Computed values

DFT-HSE06 gives Mg₂HgZnS₄ (P3m1) (at 4 GPa) a volume of 21.5 Å^3/atom.

EAM (force field) gives NiCo₃ (Pm-3m) a volume of 11.1 Å^3/atom.

DFT-r2SCAN gives BaSrMgAs₂ (Cmc2₁) a volume of 30.6 Å^3/atom.

DFT-r2SCAN gives ordered CdSe₀.₅Te₀.₅ (I-42d) a volume of 31.9 Å^3/atom.

PET-OMAD-S (machine-learned potential) predicts that BaCu2Si2N (Fmmm) has a volume of 16.2 Å^3/atom.

DFT-HSE06 predicts that SnGe2 (Pnnm) has a volume of 23.3 Å^3/atom.

DFT-PBEsol predicts that Ca₄P₂HI (R-3m) has a volume of 24.6 Å^3/atom.

DFT-r2SCAN predicts that RuIn₃ (P4₂/mnm) has a volume of 22.5 Å^3/atom.